Calculated properties

At the r2SCAN+rVV10 level, a lone Hf ad-atom on Ta(110) shows a distance to the nearest Ta atom (at the easiest hop's saddle) of 2.64 Å, a height above the clean surface's outermost atom (at the easiest hop's saddle) of 2.07 Å, a Bader charge (at the easiest hop's saddle) of 0.36 e and a magnitude of its Hirshfeld spin moment (at the easiest hop's saddle) of 0.43 μB.